Calculated properties

Crystal	System	Theory	Minimum Zn-Cu internuclear distance [Å]	net Bader charge of the Zn solute atom [e]	Grain boundary expansion relative to the clean boundary, measured along the boundary normal [Å]
Zn in the Σ = 5 (310) symmetric tilt boundary of fcc Cu, tilt axis [001]	dopant on Cu site, 2.47 dopant atoms/nm²	r2SCAN	2.58	0.35	0.03